First-principles data

| Crystal | Case | Functional | Remark | Ground-state intrinsic atomic orbital (IAO) charge on the nitrogen atom [e] |
|---|---|---|---|---|
| Si3N4 on polar GaN surfaces | N atom (bonded to 3 Si at 1.72 to 1.80 Å; 3.0 Å from the defect's centre; 4.2 Å into the amorphous Si3N4 from the interface at the Ga face (0001) of GaN) at an N vacancy (charge -1; 5.1 Å into the amorphous Si3N4 from the interface at the Ga face (0001) of GaN) in a stack | HSE06 | one small model of the interface; includes a wider rearrangement of the stack | -1.09 |
| SiO2-on-silicon system with (001) substrate orientation | added N atom (bonded to 2 H at 1.01 Å and 1 Si at 1.72 Å; 0.6 Å into the amorphous SiO2 from the interface) at a Si dangling bond (backed by three Si, a model of the Pb1 centre) with added NH2 (charge 0; 0.6 Å into the amorphous SiO2 from the interface) in a stack | HSE06 | one small model of the interface | -0.93 |
| SiO2 on the polar faces of GaN | N atom (bonded to 1 Si at 1.89 Å and 3 Ga at 1.92 to 2.06 Å; 3.0 Å from the defect's centre; 0.3 Å into the GaN from the interface at the N face (000-1) of GaN) at interstitial H (charge +1; 2.5 Å into the GaN from the interface at the N face (000-1) of GaN) in a stack | HSE06 | one small model of the interface | -0.87 |
| Al2O3/GaN(0001) | N atom (bonded to 3 Ga at 1.94 to 1.98 Å and 1 Al at 1.99 Å; 2.4 Å from the defect's centre; 0.7 Å into the GaN from the interface at the N face (000-1) of GaN) at interstitial H (charge -1; 2.2 Å into the GaN from the interface at the N face (000-1) of GaN) in a stack | HSE06 | one small model of the interface; the glass has partly ordered | -0.89 |
| Si3N4 on polar Al0.25Ga0.75N surfaces | N atom (bonded to 2 Si at 1.70 to 1.71 Å with an angle of 110°; 0.0 Å from the defect's centre; 3.3 Å into the amorphous Si3N4 from the interface at the metal face (0001) of Al0.25Ga0.75N) at an N dangling bond (backed by two Si) (charge 0; spin moment 1 μB; 3.3 Å into the amorphous Si3N4 from the interface at the metal face (0001) of Al0.25Ga0.75N) in a stack | HSE06 | one small model of the interface | -0.79 |
| SiO2/Si3N4 stack (structure 2) | N atom (bonded to 1 H at 1.01 Å and 3 Si at 1.77 to 2.02 Å; 2.6 Å from the defect's centre; 3.0 Å into the amorphous Si3N4 from the interface) at an N dangling bond (backed by two Si) (charge -1; 1.3 Å into the amorphous Si3N4 from the interface) in a stack | HSE06 | one small model of the interface | -1.04 |
| a-Al2O3 on a-InGaZnO4 | added N atom (bonded to 1 O at 1.54 Å, 1 Al at 1.87 Å, 1 Ga at 2.05 Å and 1 In at 2.26 Å; at the interface) at an O vacancy with added NH (charge +2; 1.4 Å into the amorphous InGaZnO4 from the interface) in a stack | HSE06 | one small model of the interface; includes a wider rearrangement of the stack; the passivant doesn't stay bonded at the defect | -0.61 |
| nitrided SiO2 film on the polar 4H-SiC surfaces | N atom (bonded to 3 Si at 1.72 to 1.73 Å; 1.0 Å into the amorphous SiO2 from the interface at the Si face (0001) of 4H-SiC) in a stack | HSE06 | one small model of the interface | -1.13 |
| pseudomorphic Al0.25Ga0.75N on GaN(0001) | N atom (bonded to 1 H at 1.00 Å, 1 Al at 1.91 Å and 2 Ga at 1.97 Å; bonded to the added H; 3.9 Å into the Al0.25Ga0.75N from the interface at the N face (000-1) of GaN) at interstitial H (charge +1; 4.9 Å into the Al0.25Ga0.75N from the interface at the N face (000-1) of GaN) in a stack | HSE06 | one small model of the interface; the alloy is an ordered stand-in | -0.84 |
| Si3N4-on-silicon system with (111) substrate orientation | N atom (bonded to 3 Si at 1.75 to 1.83 Å; 5.5 Å into the amorphous Si3N4 from the interface) in a stack | HSE06 | one small model of the interface | -1.08 |
| h-BN on monolayer MoS2 | N atom (bonded to 3 B at 1.44 Å; 1.8 Å into the h-BN from the interface) in a stack | HSE06 on HSE06+D3(BJ) geometries | one small model of the interface | -0.46 |